{"formula": "CsTl4Br5", "sg": "Immm", "xc": "r2SCAN+rVV10", "electrons per atom (filled shells, Cs 5p)": 6.0, "band centre from the valence band top (filled shells, Cs 5p) [eV]": -7.37, "electrons per atom (filled shells, Tl 6s)": 2.0, "band centre from the valence band top (filled shells, Tl 6s) [eV]": -3.79, "electrons per atom (filled shells, Tl 6p)": 0.8, "electrons per atom (filled shells, Br 4p)": 5.4}
{"formula": "Ca4Ga2Sn5", "sg": "P2/m", "xc": "r2SCAN", "electrons per atom (filled shells, Ga 4s)": 1.3, "band centre from the Fermi level (filled shells, Ga 4s) [eV]": -6.20, "electrons per atom (filled shells, Ga 4p)": 2.5, "band centre from the Fermi level (filled shells, Ga 4p) [eV]": -2.69, "electrons per atom (filled shells, Sn 5s)": 1.6, "band centre from the Fermi level (filled shells, Sn 5s) [eV]": -7.13}
{"formula": "LaYGaGe", "sg": "Amm2", "xc": "r2SCAN", "electrons per atom (filled shells, La 5d)": 2.3, "band centre from the Fermi level (filled shells, La 5d) [eV]": -1.81, "electrons per atom (filled shells, La 4f)": 0.1, "band centre from the Fermi level (filled shells, La 4f) [eV]": -1.47, "electrons per atom (filled shells, Y 4d)": 1.9, "band centre from the Fermi level (filled shells, Y 4d) [eV]": -1.78}
{"formula": "Sr2Cu7", "sg": "R-3m", "xc": "r2SCAN", "electrons per atom (filled shells, Cu 3d)": 9.8, "band centre from the Fermi level (filled shells, Cu 3d) [eV]": -3.09}
{"formula": "La2Pt3Si5", "sg": "Ibam", "xc": "r2SCAN", "electrons per atom (filled shells, Si 3p)": 2.7, "band centre from the Fermi level (filled shells, Si 3p) [eV]": -4.17}
{"formula": "ordered PbI0.75Br1.25", "sg": "P3m1", "xc": "r2SCAN+rVV10", "electrons per atom (filled shells, Pb 6s)": 2.0, "band centre from the valence band top (filled shells, Pb 6s) [eV]": -6.59, "electrons per atom (filled shells, Pb 6p)": 1.5, "electrons per atom (filled shells, I 5p)": 5.2, "band centre from the valence band top (filled shells, I 5p) [eV]": -1.23, "electrons per atom (filled shells, Br 4p)": 5.4}
{"formula": "CaMgCd4", "sg": "C2/m", "xc": "r2SCAN", "electrons per atom (filled shells, Cd 4d)": 10, "band centre from the Fermi level (filled shells, Cd 4d) [eV]": -9.28}
{"formula": "Sc4Ru2RhGa", "sg": "R-3m", "xc": "r2SCAN", "electrons per atom (filled shells, Sc 3d)": 1.8, "band centre from the Fermi level (filled shells, Sc 3d) [eV]": -2.12, "electrons per atom (filled shells, Ru 4d)": 7.5, "band centre from the Fermi level (filled shells, Ru 4d) [eV]": -2.03, "electrons per atom (filled shells, Rh 4d)": 8.4, "band centre from the Fermi level (filled shells, Rh 4d) [eV]": -2.80}
{"formula": "Ba8IrAg2", "sg": "C2/m", "xc": "r2SCAN+rVV10", "electrons per atom (filled shells, Ba 5p)": 6.0, "band centre from the Fermi level (filled shells, Ba 5p) [eV]": -14.41, "electrons per atom (filled shells, Ir 5d)": 8.8, "band centre from the Fermi level (filled shells, Ir 5d) [eV]": -2.16, "electrons per atom (filled shells, Ag 4d)": 9.9, "band centre from the Fermi level (filled shells, Ag 4d) [eV]": -4.94}
{"formula": "Hf2TiCo2Si3", "sg": "Cmcm", "xc": "r2SCAN", "electrons per atom (filled shells, Hf 5d)": 3.2, "band centre from the Fermi level (filled shells, Hf 5d) [eV]": -2.68, "electrons per atom (filled shells, Ti 3d)": 2.9, "band centre from the Fermi level (filled shells, Ti 3d) [eV]": -1.45, "electrons per atom (filled shells, Co 3d)": 8.0, "band centre from the Fermi level (filled shells, Co 3d) [eV]": -2.15}
{"formula": "Cs3SiTe3", "sg": "C2/m", "xc": "r2SCAN+rVV10", "electrons per atom (filled shells, Cs 5p)": 6.0, "band centre from the valence band top (filled shells, Cs 5p) [eV]": -8.49, "electrons per atom (filled shells, Si 3p)": 2.5, "electrons per atom (filled shells, Te 5s)": 1.8, "band centre from the valence band top (filled shells, Te 5s) [eV]": -9.94, "electrons per atom (filled shells, Te 5p)": 4.9}
{"formula": "Pd4Pt3In", "sg": "C2/m", "xc": "r2SCAN", "electrons per atom (filled shells, In 5p)": 2.0, "band centre from the Fermi level (filled shells, In 5p) [eV]": -3.91}
{"formula": "LaRuSn3", "sg": "Pm-3n", "xc": "r2SCAN", "electrons per atom (filled shells, La 5d)": 2.2, "band centre from the Fermi level (filled shells, La 5d) [eV]": -2.87, "electrons per atom (filled shells, La 4f)": 0.2, "band centre from the Fermi level (filled shells, La 4f) [eV]": -1.49, "electrons per atom (filled shells, Ru 4d)": 7.6, "band centre from the Fermi level (filled shells, Ru 4d) [eV]": -2.12}
{"formula": "C8H7CoNO5", "sg": "P-1", "xc": "r2SCAN+rVV10", "electrons per atom (filled shells, N 2p)": 4.0, "band centre from the valence band top (filled shells, N 2p) [eV]": -6.54, "electrons per atom (filled shells, H 1s)": 0.5, "band centre from the valence band top (filled shells, H 1s) [eV]": -7.28, "electrons per atom (filled shells, Co 3d)": 7.2, "band centre from the valence band top (filled shells, Co 3d) [eV]": -1.78}
{"formula": "Sr2Rh4Bi3", "sg": "Cmce", "xc": "r2SCAN", "electrons per atom (filled shells, Rh 4d)": 8.6, "band centre from the Fermi level (filled shells, Rh 4d) [eV]": -2.00, "electrons per atom (filled shells, Bi 6s)": 1.7, "band centre from the Fermi level (filled shells, Bi 6s) [eV]": -11.47, "electrons per atom (filled shells, Bi 6p)": 3.4, "band centre from the Fermi level (filled shells, Bi 6p) [eV]": -3.52}
{"formula": "Pd5AgAu4", "sg": "P4/mmm", "xc": "r2SCAN", "electrons per atom (filled shells, Pd 4d)": 9.4, "band centre from the Fermi level (filled shells, Pd 4d) [eV]": -2.01, "electrons per atom (filled shells, Ag 4d)": 9.8, "band centre from the Fermi level (filled shells, Ag 4d) [eV]": -4.23, "electrons per atom (filled shells, Au 5d)": 9.7, "band centre from the Fermi level (filled shells, Au 5d) [eV]": -3.99}
{"formula": "Rb4Au2BiP", "sg": "Amm2", "xc": "r2SCAN+rVV10", "electrons per atom (filled shells, Rb 4p)": 6.0, "band centre from the valence band top (filled shells, Rb 4p) [eV]": -12.32, "electrons per atom (filled shells, Au 5d)": 9.7, "band centre from the valence band top (filled shells, Au 5d) [eV]": -3.88, "electrons per atom (filled shells, Bi 6s)": 1.8, "band centre from the valence band top (filled shells, Bi 6s) [eV]": -10.13}
{"formula": "(H3O)Na3(UO2)2(SeO3)4·H2O", "sg": "P-1", "xc": "r2SCAN+rVV10", "electrons per atom (filled shells, U 6d)": 1.7, "band centre from the valence band top (filled shells, U 6d) [eV]": -3.48, "electrons per atom (filled shells, U 5f)": 2.6, "band centre from the valence band top (filled shells, U 5f) [eV]": -1.83, "electrons per atom (filled shells, H 1s)": 0.4, "band centre from the valence band top (filled shells, H 1s) [eV]": -7.66}
{"formula": "La6RhIr3", "sg": "P21/m", "xc": "r2SCAN", "electrons per atom (filled shells, Ir 5d)": 8.0, "band centre from the Fermi level (filled shells, Ir 5d) [eV]": -2.67}
{"formula": "AgGeNbO5", "sg": "C2/c", "xc": "r2SCAN", "electrons per atom (filled shells, Ag 4d)": 9.9, "band centre from the valence band top (filled shells, Ag 4d) [eV]": -1.14, "electrons per atom (filled shells, Ge 4s)": 0.5, "band centre from the valence band top (filled shells, Ge 4s) [eV]": -8.19, "electrons per atom (filled shells, Ge 4p)": 0.9, "band centre from the valence band top (filled shells, Ge 4p) [eV]": -5.15}
{"formula": "CsEuTe3O8", "sg": "P-1", "xc": "r2SCAN", "electrons per atom (filled shells, Cs 5p)": 5.9, "band centre from the valence band top (filled shells, Cs 5p) [eV]": -6.54, "electrons per atom (filled shells, Eu 5d)": 1.2, "band centre from the valence band top (filled shells, Eu 5d) [eV]": -3.17, "electrons per atom (filled shells, Eu 4f)": 6.2, "band centre from the valence band top (filled shells, Eu 4f) [eV]": -1.04}
{"formula": "CsInO2", "sg": "Pna21", "xc": "r2SCAN", "electrons per atom (filled shells, Cs 5p)": 5.9, "band centre from the valence band top (filled shells, Cs 5p) [eV]": -6.92, "electrons per atom (filled shells, In 5s)": 0.6, "band centre from the valence band top (filled shells, In 5s) [eV]": -3.98, "electrons per atom (filled shells, In 5p)": 0.9, "band centre from the valence band top (filled shells, In 5p) [eV]": -2.37}
{"formula": "Ba3Bi2ScO9", "sg": "P-3m1", "xc": "r2SCAN", "electrons per atom (filled shells, Ba 5p)": 5.9, "band centre from the Fermi level (filled shells, Ba 5p) [eV]": -12.32, "electrons per atom (filled shells, Bi 6s)": 1.1, "band centre from the Fermi level (filled shells, Bi 6s) [eV]": -9.67, "electrons per atom (filled shells, Bi 6p)": 1.1, "band centre from the Fermi level (filled shells, Bi 6p) [eV]": -5.35}
{"formula": "La6Rh3Ag", "sg": "P21/m", "xc": "r2SCAN", "electrons per atom (filled shells, Ag 4d)": 9.7, "band centre from the Fermi level (filled shells, Ag 4d) [eV]": -5.17}
{"formula": "Ti2NbNi2Zn2", "sg": "R-3m", "xc": "r2SCAN", "electrons per atom (filled shells, Zn 3d)": 9.9, "band centre from the Fermi level (filled shells, Zn 3d) [eV]": -7.26}
{"formula": "C11H16N4O", "sg": "P-1", "xc": "r2SCAN+rVV10", "electrons per atom (filled shells, N 2p)": 3.2, "band centre from the valence band top (filled shells, N 2p) [eV]": -4.59}
{"formula": "Ba2PdUO6", "sg": "C2/m", "xc": "r2SCAN", "electrons per atom (filled shells, Ba 5p)": 5.9, "band centre from the valence band top (filled shells, Ba 5p) [eV]": -11.73, "electrons per atom (filled shells, Pd 4d)": 8.5, "band centre from the valence band top (filled shells, Pd 4d) [eV]": -1.77, "electrons per atom (filled shells, U 6d)": 1.8, "band centre from the valence band top (filled shells, U 6d) [eV]": -4.10}
{"formula": "Cs3K2AuBi2", "sg": "R-3m", "xc": "r2SCAN+rVV10", "electrons per atom (filled shells, Bi 6s)": 1.8, "band centre from the valence band top (filled shells, Bi 6s) [eV]": -9.61, "electrons per atom (filled shells, Bi 6p)": 4.6, "band centre from the valence band top (filled shells, Bi 6p) [eV]": -0.78}
{"formula": "C12H14CuO7P2", "sg": "C2/c", "xc": "r2SCAN+rVV10", "electrons per atom (filled shells, P 3p)": 1.3, "band centre from the valence band top (filled shells, P 3p) [eV]": -6.20, "electrons per atom (filled shells, O 2p)": 5.0, "band centre from the valence band top (filled shells, O 2p) [eV]": -4.18}
{"formula": "avogadrite (KBF4)", "sg": "Pnma", "xc": "r2SCAN", "electrons per atom (filled shells, K 3p)": 6.0, "band centre from the valence band top (filled shells, K 3p) [eV]": -8.59, "electrons per atom (filled shells, B 2p)": 0.8, "band centre from the valence band top (filled shells, B 2p) [eV]": -3.93, "electrons per atom (filled shells, F 2p)": 5.6, "band centre from the valence band top (filled shells, F 2p) [eV]": -1.71}
{"formula": "Sr2PN3", "sg": "Cmce", "xc": "r2SCAN", "electrons per atom (filled shells, P 3p)": 1.4, "band centre from the valence band top (filled shells, P 3p) [eV]": -5.84, "electrons per atom (filled shells, N 2p)": 4.6, "band centre from the valence band top (filled shells, N 2p) [eV]": -2.49}
{"formula": "C19H11Cl2MnN3", "sg": "P-1", "xc": "r2SCAN+rVV10", "electrons per atom (filled shells, H 1s)": 0.6, "band centre from the valence band top (filled shells, H 1s) [eV]": -6.61, "electrons per atom (filled shells, Cl 3p)": 5.7, "band centre from the valence band top (filled shells, Cl 3p) [eV]": -2.43}